Simulation summary

compound; symmetry; system; method; γ_surf [J m-2]
PtSnS; P213; (001) surface, 9.2 Å film; GGA-PBEsol; 1.0